DFT results

With vdW-DF2, we obtain for AlPtTcTi (No. 216) an energy of formation of -0.8 eV/atom.